Sc3CuGa2 (space group P-3m1)
functional: r2SCAN+rVV10
density: 5.21 g/cm³
energy above competing phases: 30 meV/atom
cohesive energy: 4.36 eV/atom
states at Fermi level: 0.56 per eV per atom

LaNi (space group Cmcm), (010) surface
functional: BEEF-vdW, on RPBE's structures
adsorption energy of O by BEEF-vdW: -2.13 eV

CuMnGaS₃ (space group Cm, no. 8)
functional: HSE
computed least direct gap: 2.10 eV

LaPdGa (space group Pnma, no. 62), (100) surface
functional: r²SCAN
work function: 2.45 eV

TiNb₁₂Sn₃ (space group Pmmm, no. 47), compare: mixture
functional: RPBE
volume in RPBE: 18.95 Å³ per atom
formation energy in RPBE: -0.132 eV per atom

SrCaU₂O₈ (space group R-3m, no. 166)
functional: r²SCAN
bulk modulus: 150 GPa

weberite-type Dy₃TaO₇ (space group C222₁, no. 20)
functional: HSE
remark: 4f levels left out
computed least direct gap: 5.36 eV

CaLaCrMoO₆ (space group Pc, no. 7)
functional: HSE
magnetic moment: 0.10 μB/atom

ZrAl₄C₄ (space group P-3m1, no. 164), interstitial lithium atom
functional: r²SCAN
binding energy of one added Li atom: 0.35 eV
voltage for one added Li atom: 0.35 V
volume that one added Li atom takes up: 3.7 Å³
change of the cell's net moment with one Li atom added: 0.00 μB

DyAsO₄ (dysprosium arsenate) (space group I4₁/amd, no. 141)
functional: G0W0@r2SCAN
remark: 4f levels left out
computed band gap by G0W0: 7.18 eV

SrHgCd2 (space group Cmcm), interstitial S
functional: r²SCAN
binding energy of one added S atom: 1.76 eV
volume that one added S atom takes up: 29.8 Å³
change of the cell's net moment with one S atom added: 0.00 μB

wurtsalt ZnZrN₂
functional: r2SCAN, under hydrostatic pressure
bulk modulus under hydrostatic pressure: 193 GPa